{"compound": "clean monoclinic ZrO2(-111)", "system": "ordered monolayer of the alcohol C10H5F17O (R-OH → RO* + H*, R = 1H,1H,2H,2H-perfluorodecyl, H* on a surface anion), 3.38 × 10¹⁴ molecules/cm², 3 per cell", "method": "BEEF-vdW on rev-vdW-DF2 geometries", "remark": "this kind of calculation missed its lab check; such changes were mostly too negative; protons moved, so the layer isn't quite the equation's product", "coating-induced vacuum level shift without band bending [eV]": 0.10}
{"compound": "Fe_2 on clean TaC(100)", "system": "lowest-energy isomer identified, without surface reaction", "method": "r2SCAN+rVV10", "remark": "this method missed its lab check", "binding energy per atom relative to isolated adatoms (positive = bound) [eV]": 0.35, "adatom detachment energy (one atom, final state an isolated adatom) [eV]": 0.71, "per-atom energy with the bulk metal as zero [eV]": 1.34, "average binding energy per atom of the supported cluster, free-atom reference (positive = bound) [eV]": 3.55}
{"compound": "MoN", "space_group": "Pnma", "system": "Cr migration by the vacancy mechanism, on Mo's site, paired with a vacancy of Mo, axes b < c < a", "method": "r2SCAN meta-GGA", "remark": "this method missed its lab check; the perfect host can distort, which makes this less sure", "extrinsic diffusion activation energy (fixed vacancy concentration) [eV]": 2.33}
{"compound": "adsorbed H atom on the Si-terminated (011) surface of IrSi (cell axes b < a < c) carrying 15.3 preadsorbed Si per nm²", "system": "simulation cell of 1.57 nm² in the surface plane", "method": "RPBE//rev-vdW-DF2", "remark": "the same calculation in rev-vdW-DF2 missed its lab check on clean surfaces; the surface itself rearranges; the layer is metastable", "ΔEf (vs. H2(g)) [eV]": -0.68, "change in adsorbate binding energy from the clean surface (positive = weakened, negative = strengthened) [eV]": -0.45}
{"compound": "amorphous In2O3", "system": "O atom (bonded to 4 In; 3.76 Å from the defect) at interstitial H (charge +1; as a hydroxyl; nearest metals In at 2.4 Å, In at 2.7 Å, In at 2.7 Å, In at 2.8 Å and In at 2.8 Å)", "method": "LAK on r2SCAN geometries", "remark": "such values missed their lab check; a learned potential made the glass", "NQCC C_Q for ¹⁷O [MHz]": 2.03}
{"compound": "O transfer from adsorbed N2O to the surface, leaving adsorbed N2, on Ir(111) already bearing 1.9 MeCp ligands per square nanometer", "system": "simulation cell of 1.61 nm² in the surface plane", "method": "rev-vdW-DF2", "remark": "this method missed its lab check on clean surfaces' barriers", "intrinsic activation energy of the surface step, from the adsorbed reactant [eV]": 0.03, "transition-state energy relative to the separately adsorbed products [eV]": 2.05, "ETS relative to the gas-phase reactant [eV]": -0.82}
{"compound": "the aqueous equilibrium [Au(C3H4N2)(OH)] + C3H3N2⁻ ⇌ [Au(C3H3N2)2]⁻ + H2O", "system": "ligand, in any protonation state: pyrazole", "method": "ωB97M-V/SMD//B3LYP-D4 with 12 explicit outer waters plus a DLPNO-CCSD(T) correction found without them", "remark": "the same calculation in ωB97M-V/SMD missed its lab check; the method's mean absolute error on like measurements is 2.3 log units", "decadic logarithm of the complexation constant at 25 °C": 12.7}
{"compound": "α-alumina", "system": "Si_Al–H_i center, spin-polarized, total moment 1 μB at charge state +1 and 0 μB at charge state 0, not the lowest-energy structure but a metastable one at charge state +1", "method": "HSE06 + one-dimensional multiphonon theory", "remark": "one charge is never the lowest (negative U); other routes probably dominate; such values missed their lab check badly, and real capture can be far faster", "electron capture cross-section σn at 300 K via direct multiphonon emission, defect charge q = +1 before capture [cm²]": 1e-14, "electron capture cross-section σn at 150 K via direct multiphonon emission, defect charge q = +1 before capture [cm²]": 1.8e-14, "electron capture cross-section σn at 450 K via direct multiphonon emission, defect charge q = +1 before capture [cm²]": 8.7e-15, "Cn (300 K, direct multiphonon capture, defect charge q = +1 before capture) [cm³/s]": 1.9e-07, "Eσ for electron capture near 300 K, initial charge state q = +1 [eV]": -0.02}